{"formula": "dissociative electron ionisation of an isolated S(O)H₂ molecule into H₂S⁺, atomic oxygen and 2 outgoing electrons", "xc": "B2GP-PLYP-D3(BJ)//ωB97X-D3(BJ)", "remark": "not checked against measurements", "thermodynamic energy threshold E_thr at 0 K [eV]": 12.96}
{"formula": "peroxo species hosting self-trapped holes (charge state +2) in amorphous InGaZnO₄ from a 3 K/ps quench", "case": "located within a few Å of an O atom contributing to the VBM, whose bonds were originally 1.82 Å to Ga and 1.89 and 1.90 Å to Zn", "xc": "DFT-HSE06", "remark": "a learned potential made the glass; not checked against measurements, and a related check on crystals missed; a single hole may be bound too weakly; one site in one model; includes a lasting rearrangement of the glass", "U_eff [eV]": -0.54}
{"formula": "gas-phase reaction Sn(NH2)(NMe2)3 → Sn(NH2)(NMe2)2 + NMe2", "xc": "ωB97M-V//PBE0-D3(BJ)", "remark": "not checked against measurements", "bond dissociation enthalpy at 298 K [kJ/mol]": 240.0, "G(products) − G(reactants) at 298 K and 1 bar [kJ/mol]": 181, "G(products) − G(reactants) at 500 K and 1 bar [kJ/mol]": 140, "G(products) − G(reactants) at 700 K and 1 bar [kJ/mol]": 98}
{"formula": "OH-terminated α-cristobalite SiO₂(101) bearing 4.9 single Si–OH groups per square nanometer", "case": "C atom (in C5H14InO; bonded to 3 H and C; one of 2 alike) of reacted InMe2(OiPr) (turned into C5H14InO (with H from the slab, on O)), 0.61 nm⁻² coverage", "xc": "HSE06 ΔSCF on r2SCAN+rVV10 geometries", "remark": "not checked against measurements; other products may be lower", "core-level C 1s binding-energy shift (relative to C bonded to 3 H and C in gaseous InMe2(OiPr)) [eV]": 0.84}
{"formula": "TiN(111), with a full layer of O in the places of the next N, after adsorbing 6.5 Cl per nm²", "case": "cell area 0.93 nm²", "xc": "r2SCAN+rVV10", "remark": "a rebuilt layer, which a real surface needn't reach; from a provisional projection", "initial mean ICOHP of the Ti–O back bonds that survive modification, for surface Ti that ends up lifted and bonded to 1 added Cl [eV]": -4.21, "average ICOHP of the intact Ti–O back bonds after modification for a lifted surface Ti atom bonded to 1 added Cl [eV]": -5.64}
{"formula": "Pt", "sg": "Fm-3m", "case": "Sn on Pt's site at the top of the slip by 1/6[11-2] on (111)", "xc": "DFT-r2SCAN", "Bader charge of Sn at the site nearest the fault plane [e]": 1.28, "dNN(Sn), site closest to fault plane [Å]": 2.776, "Q_Bader(Sn), far from the fault [e]": 1.31, "shortest bond length of Sn in the bulk-like region away from the fault [Å]": 2.794, "relaxation volume at a bulk-like site far from the fault plane [Å³]": 3.7}
{"formula": "a 5-layer stack of MoS2 in AbA BaB CbC BaB AbA stacking", "case": "sites lettered from the bottom, anions in capitals", "xc": "r2SCAN+rVV10", "remark": "not checked against measurements", "energy of the conduction band bottom at K with the top-side vacuum level set to zero [eV]": -4.444, "fraction of the CBM state localized on layer 1 from the bottom [%]": 0.00, "fraction of the CBM state localized on layer 2 from the bottom [%]": 0.00, "fraction of the CBM state localized on layer 3 from the bottom [%]": 100, "fraction of the CBM state localized on layer 4 from the bottom [%]": 0.00, "fraction of the CBM state localized on layer 5 from the bottom [%]": 0.00}
{"formula": "Ga DB (As_2O back-bonded) near Al₂O₃/In₀.₅Ga₀.₅As(001) with cation termination", "case": "0.5 Å into the In0.5Ga0.5As from interface 1, the upper cation-terminated (001) face of In0.5Ga0.5As against Al2O3, total charge 0, reaction: Ga-H → bare Ga + H in a nearby bond", "xc": "RPBE + transition-state theory with a kT/h prefactor", "remark": "one path at one site in one model; the bonds that change differ from those named; the products have a lower arrangement; not checked against measurements", "log10 of the ZPE-corrected reverse rate constant in s⁻¹ at 125 °C": 8.9, "log10 of the ZPE-corrected reverse rate constant in s⁻¹ at 400 °C": 10.7}
{"formula": "indium gallium oxide (amorphous, 3 In per 1 Ga)", "case": "O atom (of a hydroxyl; neighbours In at 2.20 Å (which has 6 O), In at 2.27 Å (6 O), In at 2.37 Å (5 O); H at 0.977 Å; 0.98 Å from the defect) at interstitial H (charge +1; as a hydroxyl; nearest metals In at 2.5 Å, In at 2.7 Å, In at 2.7 Å, In at 2.9 Å and In at 3.2 Å)", "xc": "LAK ΔSCF on r2SCAN geometries", "remark": "a learned potential made the glass; without the cell's charged background, about 0.2 eV higher per unit of positive charge", "O 1s binding energy relative to the average for oxygen in the defect-free film [eV]": 1.88}
{"formula": "the gas-phase ion-pair formation e⁻ + GeCl(NH2)3 → Ge(NH2)3⁺ + Cl⁻ + e⁻", "xc": "B2GP-PLYP-D3(BJ)//ωB97X-D3(BJ)", "remark": "not checked against measurements", "thermodynamic energy threshold E_thr at 0 K [eV]": 6.74}
{"formula": "W substitution for Ti at the (113) TB of C54 TiSi₂", "case": "solute coverage of one atom per 0.72 nm², a < b < c setting", "xc": "DFT-r2SCAN", "remark": "not checked against measurements", "E_seg at the most stable segregation site, relative to a substitutional site in bulk TiSi₂ (negative if bound) [eV]": 0.02}
{"formula": "La in place of Hf paired with a vacancy of O at the 180° domain wall on (010) in polar orthorhombic (Pca21) HfO2", "case": "with the tetragonal pattern reversed and the polar layers in register, which is locally Pbca, charge +1, defect at (0, 0, 0) and (-0.25, -0.25, 0.25) of the non-polar parent's cell, 3-fold O site, one defect per 53 Å² of wall, wall moving with oxygen crossing the cation plane", "xc": "LDA on r2SCAN+rVV10 geometries", "remark": "not checked against measurements; uncorrected for its images' field, which can attract the wall", "energy barrier for the DW to step through the point defect, easy direction of motion [eV]": 0.601, "domain-wall step barrier through the defect, harder direction [eV]": 0.623, "overall migration barrier of the domain wall past the defect in the easier direction [eV]": 1.046, "largest overall uphill energy for the domain wall to get past the defect, harder of the two directions [eV]": 1.046}
{"formula": "L12 ScPt₃", "sg": "Pm3̄m", "case": "DFT-r2SCAN optimised crystal structure", "xc": "HSE06 + Boltzmann transport with a constant relaxation time", "remark": "the same calculation in r2SCAN missed its lab check on Hall coefficients for a constant mean free path", "295 K ordinary Hall coeff. (low field, − for electrons, + for holes) [×10⁻¹⁰ m³/C]": 2.34}
{"formula": "dissociative attachment process e + AlH(NH₂)₂ → H + Al(NH₂)₂⁻ in the gas phase", "xc": "r2SCAN-D4//ωB97X-D3(BJ)", "remark": "not checked against measurements", "thermodynamic energy threshold E_thr at 0 K [eV]": 2.67}
{"formula": "interstitial F in a stack of amorphous SiO2 between W(110) electrodes with 1.8 more O per nm²", "case": "1.6 Å from the electrode's outer plane at interface 1, 8.8×10¹³ per cm²", "xc": "LAK", "remark": "one site in one model; only its sign was checked against measurements", "change in the barrier to electrons at the gate electrode (positive when the effective work function goes up) [eV]": 0.07}
{"formula": "fourth transition state in the aqueous cleavage of the Si-N bond of Si(NH2)3-N(SiH3)2 (a cluster model of silicon nitride) by HF with HCl", "case": "3 further explicit waters, etchant at 1 mol/L, its parts already together, associative path; at this point: Si-F forms", "xc": "ωB97M-V/SMD//B3LYP-D4", "Wiberg bond index of the Si–N bond to the leaving group": 0.72, "IAO atomic charge at the Si centre [e]": 1.74, "IAO charge on the leaving N [e]": -1.34, "WBI of the forming Si–F bond": 0.10}
{"formula": "gas-phase reaction MoO₂I₂ + N₂H₄ → MoO₂(NH₂NH)I + HI", "xc": "PBE0-D3(BJ)//ωB97X-D3(BJ)", "remark": "the same calculation in ωB97M-V missed its lab check on activation energies", "singlet TS enthalpy at 298 K with respect to the isolated reactants (step 1 of 2) [kJ/mol]": -12.9}
{"formula": "reaction [V(H₂O)₆]³⁺ + F⁻ ⇌ [VF(H₂O)₅]²⁺ + H₂O in aqueous solution", "xc": "r2SCAN-D4/SMD//B3LYP-D4 with 12 explicit outer waters", "remark": "the same calculation in ωB97M-V/SMD missed its lab check; the method's mean absolute error on like measurements is 1.9 log units", "base-10 logarithm of the binding constant K at 25 °C": 4.1}
{"formula": "Cl substituting for Ru at the metastable form of the coincidence interface of RuAl(110) with O-terminated α-quartz SiO2(0001)", "case": "substituting for Ru on the interface plane, one solute atom per 1.26 nm², matched at 10:6 surface cells, rotated by 0°, SiO2 strained by 1.1% and -1%", "xc": "DFT-r2SCAN", "remark": "not checked against measurements; an idealized interface, with no sites tried inside the SiO2; the partner has distorted; the clean interface may be only metastable; a lower, rearranged form isn't counted; the host has moments that may be an artifact; the interface was relaxed in a higher electronic state; the solute relaxes over 1 Å off that site", "solute segregation energy, referenced to a substitutional site in bulk RuAl (negative values favour segregation) [eV]": -4.22}
{"formula": "loss of chlorine to the surface, cyclo[CH(SiCl₂)CHCHCHCH]* → cyclo[CH(SiCl)CHCHCHCH]* + Cl*, on Ru/Si-terminated CsCl-type RuSi(110)", "xc": "optB88-vdW//rev-vdW-DF2", "remark": "the same calculation in rev-vdW-DF2 missed its lab check", "activation barrier relative to the adsorbed reactant [eV]": 0.67}
{"formula": "SiHCl₃(ads) on Rh(111)", "xc": "detailed balance with unit sticking on rev-vdW-DF2", "remark": "this method missed its lab check on binding energies; some starts fell apart, so it may be short-lived", "log10 of the desorption rate constant in s⁻¹ at 200 °C": 10.7, "log10 of the desorption rate constant in s⁻¹ at 300 °C": 11.5, "log10 of the desorption rate constant in s⁻¹ at 400 °C": 12.0}
{"formula": "amorphous phase of In-Ga-Zn-O with 4:1:1 cation stoichiometry", "case": "In atom (bonded to 5 O; to 6 O without the defect; 2.56 Å from the defect) at interstitial H (charge +1; as a hydroxyl; nearest metals Ga at 2.4 Å, In at 2.6 Å, In at 2.6 Å, In at 2.9 Å and Ga at 3.2 Å)", "xc": "HSE06 on r2SCAN geometries", "remark": "such values missed their lab check, which had only other elements; a learned potential made the glass", "quadrupole coupling constant C_Q of ¹¹⁵In [MHz]": -140}
{"formula": "In-doped wurtzite GaN with In on 8.33% of cation sites", "case": "(0001) film, in-plane biaxial strain -2%, a single quasi-random Ga₄₄In₄N₄₈ configuration", "xc": "r2SCAN+rVV10", "crystal volume per cation-sublattice site [Å³]": 22.54, "c/a ratio": 1.678, "average internal cell parameter u, in units of c": 0.3715, "average in-plane stress (positive = tensile, negative = compressive) [GPa]": -9.3}
{"formula": "o-Hf₀.₇₅Zr₀.₂₅O₂ (Pca2₁, polar) with 1.56% of O sites vacant and uncompensated", "case": "fully relaxed, one Hf₂₄Zr₈O₆₃ SQS, uniform switching through the tetragonal P4_2/nmc structure", "xc": "DFT-r2SCAN", "remark": "the same calculation in r2SCAN+rVV10 missed its lab check; real films switch at far lower fields", "forward intrinsic coercive field (maximum-slope estimate from the switching path) [MV/cm]": 15.6, "homogeneous-switching coercive field from the path's steepest slope, backward [MV/cm]": 16.2}
{"formula": "clean (101̄0) surface of GaN", "case": "reaction InCH3(g) → InCH3* (adsorption of a growth species), surface supercell of 1.32 nm²", "xc": "r2SCAN+rVV10", "remark": "not checked against measurements", "E_ads (negative for exothermic adsorption) [eV]": -2.30}
{"formula": "diamond(111), with one H on each top C atom", "case": "surface C atom (bonded to H and 3 C; level with the surface's top heavy atom; one of 16 alike)", "xc": "r2SCAN on r2SCAN+rVV10 geometries", "Bader charge on C in the ground state [e]": -0.01, "atoms-in-molecules (AIM) charge on C with the core vacancy present and its charge counted [e]": -1.06}
{"formula": "the reaction Ru(CH3C(O)CHC(CH2)O)(acac)(CO)2* → Ru(acac)(CO)2* + CH3C(O)CHC(CH2)O* on Ru(10-11)", "case": "acac: acetylacetonate", "xc": "rev-vdW-DF2", "remark": "this method missed its lab check; close to its periodic image, so may depend on the cell's size", "activation barrier relative to the adsorbed reactant [eV]": 0.51}
{"formula": "the gas-phase dissociation InF2(NH2)⁻ → InF(NH2) + F⁻", "xc": "ωB97M-V//ωB97X-D3(BJ)", "remark": "not checked against measurements", "energy change on dissociation at 0 K [eV]": 2.95}
{"formula": "rutile SnO2", "sg": "P42/mnm", "case": "In on Sn's site, charge -1, no free-carrier scattering, 1e20 defects/cm³, averaged over directions", "xc": "r2SCAN + T-matrix and Boltzmann transport", "remark": "this method missed its lab check on dopants that give free carriers; the defect's scattering is probably a little low", "phonon heat conductivity at a temperature of 200 K [W/m·K]": 72.0, "phonon heat conductivity at a temperature of 400 K [W/m·K]": 31.5, "phonon heat conductivity at a temperature of 600 K [W/m·K]": 20.1}
{"formula": "aluminum", "sg": "Fm3̄m", "case": "Ti-F complex (substitutional Ti and off-center substitutional F on two Al sites), supercell of 108 sites, pair distance 3.52 Å, ideal sites 3.99 Å apart, 2 shared host neighbours, F with 3 neighbouring Al", "xc": "DFT-r2SCAN", "change in relaxation volume upon pair formation [Å³]": 0.2, "maximum host-atom displacement [Å]": 0.19, "Ti Bader charge [e]": 0.91, "minimum Ti-Al distance [Å]": 2.78, "displacement of Ti from the ideal lattice site [Å]": 0.05, "F Bader charge [e]": -1.05}
{"formula": "the gas-phase dissociative electron attachment e⁻ + Si2H5 → SiH2 + SiH3⁻", "xc": "B2GP-PLYP-D3(BJ)//ωB97X-D3(BJ)", "remark": "not checked against measurements", "thermodynamic energy threshold E_thr at 0 K [eV]": 1.22}
{"formula": "amorphous phase of In-Ga-Zn-O with 10:1:1 cation stoichiometry", "case": "O atom (bonded to 4 In; 3.61 Å from the defect) at interstitial H (charge -1; as H on metal; nearest metals In at 1.8 Å, In at 1.9 Å, Ga at 3.1 Å, Ga at 3.3 Å and In at 3.3 Å)", "xc": "HSE06 on r2SCAN geometries", "remark": "such values missed their lab check; a learned potential made the glass; usually not the lowest form at this charge; includes a lasting rearrangement of the glass", "¹⁷O quadrupole coupling constant (C_Q) [MHz]": 1.32}